Simulation summary

* ordered Hf0.5Zr0.5O2 in Pc, No. 7, substitutional scandium on the hafnium site next to substitutional strontium on the hafnium site (Sc_Hf–Sr_Hf), polar orthorhombic phase, Hf and Zr in alternate (001) planes, charge 0, spin 1/2, about C1 symmetry, nucleus: Sr with 8 O at 2.32 to 3.12 Å, part of the defect, 2.32 Å from the atom with the most spin: PBEsol on HSE06 geometries (remark: a lower, rearranged state exists) electric quadrupole coupling constant of strontium-87 52.5 MHz, net unpaired spin inside the atomic Voronoi polyhedron 0.022 electrons
* monoclinic HfO2, substitutional nitrogen on the oxygen site next to substitutional strontium on the hafnium site (N_O–Sr_Hf), charge +2, spin 1/2, on the O site with 3 Hf at a mean 2.08 Å, about C1 symmetry, nucleus: Sr with 7 O at 2.27 to 3.03 Å and 1 N at 2.99 Å, part of the defect, 2.99 Å from the atom with the most spin: r2SCAN on HSE06 geometries electric quadrupole coupling constant of strontium-87 137 MHz, net unpaired spin inside the atomic Voronoi polyhedron 0.001 electrons
* hexagonal La2O3 in P-3m1, Sr on La's site next to a vacancy of O, charge 0, spin 1/2, on the O site with 6 La at a mean 2.73 Å, about Cs symmetry, nucleus: Sr with 6 O at 2.38 to 2.87 Å, part of the defect, 5.65 Å from the atom with the most spin: DD-PBE0 on HSE06 geometries electric quadrupole coupling constant of strontium-87 52.1 MHz, net unpaired spin inside the atomic Voronoi polyhedron 0.109 electrons
* antiferrodistortive TiSrO3, substitutional magnesium on the titanium site next to the hydrogen interstitial (Mg_Ti–H_i), charge 0, spin 1/2, about C1 symmetry, nucleus: Sr with 12 O at 2.61 to 2.92 Å, 2.81 Å from the atom with the most spin: HSE06 (remark: this charge is never the stable one; some of the distortion may be the host's own) electric quadrupole coupling constant of strontium-87 15.4 MHz, EFG asymmetry (V_xx − V_yy)/V_zz 0.42, net unpaired spin inside the atomic Voronoi polyhedron -0.002 electrons, net s-electron spin within the atom's projector augmented-wave sphere -0.002 electrons, d-projected spin magnetization within the atom's PAW sphere -0.002 electrons